crystal, space group, system, functional, remark, highest phonon wavenumber at q = 0 (without LO–TO splitting) [cm-1]
RbYIn2F6 (rubidium yttrium indium fluoride), "R3, #146", under 6 GPa, PET-OMat-S (machine-learned potential), without LO-TO splitting, 465